DFT results

Within r2SCAN+rVV10//rev-vdW-DF2, an atomic Br adlayer on Si-terminated TiSi(210) (b < c < a) (A = 0.97 nm²) (remark: not checked against measurements; at best metastable in rev-vdW-DF2; may be far too high, as forms that rebuild the surface were set aside) is found to have an E_form per adsorbate (mean, 12.3 nm⁻², Br2(g) reference) of -0.99 eV.
Within LAK + Boltzmann transport with a constant mean free path, Pd3 Te2 [Cmcm] (crystal structure from r2SCAN, cell edges a, c, b in order of increasing length) (remark: the same calculation in r2SCAN missed its lab check; a component's sign depends on the scattering that is assumed; so anisotropic that a polycrystal's value can lie far from the mean) is found to have a low-field Hall coefficient R0 for H ∥ a at T = 295 K of 2.56 ×10⁻¹⁰ m³/C, an ordinary RH (B ∥ b, B → 0, 295 K) of 0.798 ×10⁻¹⁰ m³/C, an ordinary Hall coefficient R0 in the low-field limit (T = 295 K, H ∥ c, negative for electrons) of 1.45 ×10⁻¹⁰ m³/C and an ordinary Hall coefficient R0 in the weak-field limit at 295 K, averaged over directions (negative for electron-like carriers) of 1.60 ×10⁻¹⁰ m³/C.
Within HSEsol, a silicon monovacancy (V_Si) in Hf1 O4 Si1 [I41/amd] (most stable configuration of each charge state) (remark: the same atoms are lower as another defect; not checked against measurements) is found to have an Ω_rel at q = 0 of 3.5 Å^3.
The reaction NH3(g) + CH3* → NH2* + CH4(g) (exchange with a surface group; the molecule's H atom bonds to the surface group's C atom, and the rest of the molecule stays on the surface) at a surface Ga atom on otherwise H-passivated GaN(0001) slab in which one Sc replaces the nearest like top-layer atom not bonded to the reactive site (0.75 ML H coverage, H on an adjacent Ga, 1.05 nm² surface cell) was studied in ωB97M-V//r2SCAN+rVV10 (remark: not checked against measurements; the surface rearranged as it relaxed), where its energy of adsorption before reaction, with negative values for bound states equals -1.19 eV, its reaction energy ΔE, separated reactants → separated products equals 0.12 eV and its E(adsorbed products) − E(separated reactants), before desorption equals 0.21 eV.
Within ωB97X-D3(BJ), gaseous GaH3(py)⁺ (doublet, cation of: trihydrido(pyridine)gallium) is found to have a maximum Hirshfeld atomic spin population among the single-atom H ligands at the Ga centre of 0.33 and a Hirshfeld spin population on the pyridine ligand of 0.02.
A Zn atom (bonded to 4 O; 3.90 Å from the defect) at an O vacancy holding one H (charge -1; as H on metal; the missing O was bonded to 1 Ga and 3 Zn; nearest metals Ga at 1.6 Å, Zn at 1.6 Å, Ga at 2.0 Å, Ga at 3.2 Å and Ga at 3.3 Å) in amorphous In-Ga-Zn oxide (In:Ga:Zn = 1:3:2) was studied in LAK on r2SCAN geometries (remark: such values missed their lab check; a learned potential made the glass; it may ionize in a larger cell; metals trap two of the electrons, and in HSE06 such forms are almost never as stable as charge +1), where its nuclear quadrupole coupling constant C_Q of ⁶⁷Zn equals 24.9 MHz.
The reaction Si-CH3 + HCl → Si-Cl + CH4 of one molecule with one Si-CH3 bond in OSG (SiCOH) with one methyl group per Si atom (modeled as Si22C22O33H66) (at one 1.84 Å Si–C linkage selected for a low-energy saddle point, target Si bonded to 3 O and 1 C, leaving C to 3 H and 1 Si, with Si–C–X angles of 111°, 111° and 112°) was studied in rev-vdW-DF2 on r2SCAN+rVV10 geometries (remark: the same calculation in r2SCAN+rVV10 missed its lab check on reaction energies; the glass is a bond-switching model), where its E_products − E_reactants (free molecule and empty glass as reactants, byproduct removed to the gas phase) equals -0.97 eV.
Within binary-encounter-Bethe (BEB) theory on Hartree-Fock orbitals with an ωB97M-V threshold, gaseous IF3 (name: iodine trifluoride) (remark: not checked against measurements) is found to have a total electron impact ionisation cross-section at 100 eV of 6.58 Å², a total electron impact ionisation cross-section at 200 eV of 5.87 Å², a total electron impact ionisation cross-section at 500 eV of 3.79 Å² and a total electron impact ionisation cross-section at 1000 eV of 2.39 Å².
wurtzite Al0.67Sc0.33N with P on 4.17% of the anion sites (stress-free, one quasi-random Al32Sc16P2N46 cell) was studied in PBEsol (remark: not checked against measurements), where its a-axis length equals 3.291 Å and its c-axis lattice constant equals 5.045 Å.
gaseous P4 (name: tetraphosphorus) was studied in ωB97M-V//ωB97X-D3(BJ), where its proportion of P 3p character in the vertically ionised molecular orbital equals 97 % and its RMS radius of the vertically ionized orbital equals 1.8 Å.
Within RPBE at r2SCAN's lattice, Sn on Hf's site next to interstitial O in monoclinic HfO2 [P21/c] (charge +1, C1 symmetry) is found to have an O-O bond distance at the defect site of 1.425 Å.
RuF4(a) → RuF3(a) + F(a) on the Al-terminated (100) face of RuAl was studied in rev-vdW-DF2 (remark: this method missed its lab check; further bonds break past the saddle), where its transition-state energy relative to the adsorbed reactant equals 0.64 eV.
gaseous InMe2(NH2) (name: amidodimethylindium) was studied in r2SCAN-D4//ωB97X-D3(BJ) (remark: not checked against measurements), where its IE_v equals 8.63 eV, its IE_ad equals 7.86 eV, its electron affinity (adiabatic) equals 0.33 eV and its VDE of the anion equals 0.94 eV.
Within r2SCAN, an argon interstitial defect (Ar_i) in wurtzite GaN (at the global minimum of its migration energy profile) (remark: not checked against measurements) is found to have an Ω_rel at q = 0 of 21.5 Å^3.
Within r2SCAN+rVV10, the reaction Si-H* + MoO2Br2 → Si-Br* + MoHO2Br on H-capped silicon (100)-(2×1) surface, one H on each atom of the dimers (supercell area of 1.18 nm²) (remark: this method missed its lab check on barriers) is found to have an activation barrier relative to the adsorbed state of 1.03 eV and a TS energy relative to separated reactants of 0.57 eV.
An In atom (neighbours O at 2.07, 2.08, 2.11, 2.12 and 2.22 Å; nearest metal Zn at 3.12 Å; 2.6 Å from the defect) at interstitial H (charge 0; as H on metal; nearest metals In at 2.3 Å, In at 2.5 Å, In at 2.6 Å, Ga at 2.7 Å and In at 2.8 Å) in low-density amorphous InGaZnO4 (4.75 g/cm³) was studied in HSE06 on r2SCAN geometries (remark: a learned potential made the glass; the structure isn't a minimum in HSE06; this method's Ga and In couplings were 30 to 70% too small in two measured radicals; the isotropic part lacks core polarization; this form is never the stable one in HSE06), where its Fermi contact term for ¹¹⁵In equals -104 MHz, its ¹¹⁵In hyperfine coupling tensor principal component (smallest in magnitude) equals -101 MHz, its ¹¹⁵In HFCC (intermediate-magnitude principal component) equals -103 MHz and its ¹¹⁵In hyperfine coupling tensor principal component (largest in magnitude) equals -107 MHz.